When a gold interstitial defect in gallium(III) nitride (GaN) (charge +2, spin 1/2, about Cs symmetry, nucleus: Ga with 4 N at 1.95 to 1.98 Å, 2.75 Å from the atom with the most spin) is calculated with HSE06 (remark: the sign means little, as η is near 1), the quadrupole coupling eQVzz/h of ⁶⁹Ga is 8.93 MHz and the field-gradient asymmetry η is 0.98.